Formula	Symmetry	System	Method	Remark	ΔE<sub>sub</sub> [eV]
Mg-Zr-Ir compound Mg<sub>3</sub>ZrIr<sub>4</sub>	P4/mmm	Ir-site Ru, 1 out of 16	DFT (r2SCAN)	-	1.16
MgIrP (magnesium iridium phosphide)	P2<sub>1</sub>/c	Ir-site Fe, 1 out of 8	PET-OMat-S (machine-learned potential)	-	0.66
argutite (germanium dioxide)	-	Ge-site Li, 1 out of 8	hybrid DFT (HSE06)	doubtful: it includes the strain energy of another functional's geometry	7.57
La<sub>3</sub>NTe<sub>3</sub>	C2/m	N-site C, 1 out of 4	DFT (r2SCAN)	-	3.83
Cd3Zn2S3Te2	Cm	Hg substituting for Cd (site 3 of 3), 1 in 9	DFT (LDA)	doubtful: it includes the strain energy of another functional's geometry	0.67
L10 AuCu	-	Au-site Si, 1 out of 16	DFT (LDA)	doubtful: it includes the strain energy of another functional's geometry	-0.08
Ga<sub>6</sub>Te<sub>5</sub>Se	-	Ga-site Ge (site 2 of 6) in a sheet, 1 out of 18	hybrid DFT (HSE06)	doubtful: it includes the strain energy of another functional's geometry	1.58
Ag-Cu compound Ag<sub>5</sub>Cu<sub>2</sub>	R-3m	Ag-site Zn (site 1 of 3), 1 out of 20	DFT-PBEsol	doubtful	-0.27
SnPt<sub>4</sub>S<sub>7</sub>Se<sub>3</sub>	P3m1	Pt-site Al (site 3 of 4), 1 out of 12	SCAN+rVV10	-	-1.23
Pd7ZnAs2Te2	I4/mmm	Pb substituting for As, 1 in 4	DFT-PBEsol	-	0.79
Cu<sub>2</sub>ZnGeTe<sub>4</sub>	I-4	Zn-site Zr, 1 out of 4	hybrid DFT (HSE06)	-	0.60
2H-tantalum disulfide	-	Ta-site La, 1 out of 8	rVV10	-	0.83
ordered Mg<sub>0.2</sub>Cd<sub>0.8</sub>S<sub>0.6</sub>Se<sub>0.4</sub>	Cm	Cd-site Mn (next to 4 Se), 1 out of 12	hybrid DFT (HSE06)	doubtful: it includes the strain energy of another functional's geometry	-0.63
V<sub>5</sub>BGe<sub>3</sub>	P6<sub>3</sub>/mcm	vanadium-site Ti (8-fold site), 1 out of 20	DFT (r2SCAN)	-	-0.38
L12 TiAl3	Pm-3m	Na substituting for Ti, 1 in 8	MACE-MPA-0 (machine-learned potential)	-	1.89
MgPt2	I41/amd	Pb substituting for Mg, 1 in 8	DFT-PBEsol	doubtful	1.76
GeSb2Te4	R3m	Tl substituting for Ge, 1 in 4	MACE-MPA-0 (machine-learned potential)	doubtful: it includes the strain energy of another functional's geometry	0.09
Sc-Zr compound ScZr<sub>4</sub>	C2/m	Zr-site Nb, 1 out of 24	MACE-MPA-0 (machine-learned potential)	-	0.41
ordered Zr<sub>0.5</sub>Ti<sub>0.5</sub>Se<sub>2</sub>	P2/m	Se-site N (next to 2 Ti and 1 Zr), 1 out of 16	optB86b-vdW	doubtful: it includes the strain energy of another functional's geometry	0.38
D019 MoCo3	P63/mmc	Hf substituting for Mo, 1 in 6	DFT (r2SCAN)	doubtful	-0.85
AgTaS<sub>3</sub> (silver tantalum sulfide)	Cmcm	Ag-site Mg, 1 out of 6	PET-OMat-S (machine-learned potential)	-	-1.77
monoclinic Pb₃SSeTe	C2/m	Cl replacing S (Cl_{S}), 1 of 6 replaced	DFT-PBEsol	-	-0.41
Ti-Ir-Zn-Ga compound TiIrZnGa	F-43m	Ga-site Sn, 1 out of 8	r2SCAN+D3(BJ)-ATM	-	1.21
Hf<sub>5</sub>Te<sub>4</sub> (hafnium telluride)	I4/m	Hf-site Ag (13-fold site), 1 out of 15	vdW-DF-cx	doubtful: it includes the strain energy of another functional's geometry	1.59